- an O vacancy near the interface of Al2O3 on GaN(0001), 3.8 Å into the amorphous Al2O3 from interface 2, the N face, (000-1), of GaN against Al2O3, at a site bonded to 4 Al: TASK (remark: one site in one model; a metastable level in HSE06; the glass itself may hold the carrier; the same calculation in HSE06 missed its lab check) +1/0 trap level above the GaN valence band edge 2.81 eV
- bare Si(100) p(2×2) surface with tilted dimers, C atom (bonded to H and 2 C; one of 3 alike) of intact adsorbed aniline, coverage = 0.85/nm2: r2SCAN ΔSCF on r2SCAN+rVV10 geometries (remark: less sure, as electrons probably drifted into a level that the hole pulls down) C 1s XPS peak position on a binding-energy scale zeroed at the adsorbate-free surface's vacuum level and calibrated with one measured line 289.57 eV
- CH3NCH2 on Ni-terminated δ-Ni2Si(100), indexed with b < a < c: detailed balance with unit sticking on rev-vdW-DF2 (remark: this method missed its lab check on binding energies) log10 k_des(200 °C) in s⁻¹ 1.5, log10 k_des(300 °C) in s⁻¹ 4.1, log10 k_des(400 °C) in s⁻¹ 5.8
- BF adsorbed on the Mo (111) facet: optB88-vdW//rev-vdW-DF2 (remark: the same calculation in rev-vdW-DF2 missed its lab check) E_form (ref. BH3(g), HF(g), H2(g)) -2.45 eV